With HSE06, we obtain for Li4SO3H4 (Pm, No. 6) an avg. NN distance (O) of 0.968 Å and an avg. NN distance (S) of 1.342 Å.